Calculated properties

Within r2SCAN, the (001) face of tetragonal Ag2 Cd1 Ge1 Se4 in #82 (remark: may be polar) is found to have a surface energy per unit area of 0.48 J m⁻².